Q: What does ωB97M-V/SMD//B3LYP-D4 with no outer waters give for aqueous-phase [Ta(C$_{2}$H$_{3}$O$_{2}$)(OH)$_{5}$]− (octahedral, singlet, ligand bound by 1 carboxyl O; ligand, in any protonation state: acetate)?
A: The IAO charge on Ta is 1.98 e, the intrinsic atomic orbital charge on the acetate ligand is -0.63 e, the average IAO charge per hydroxide ligand is -0.47 e and the charge of the most positive hydrogen atom in the intrinsic atomic orbital basis is 0.407 e.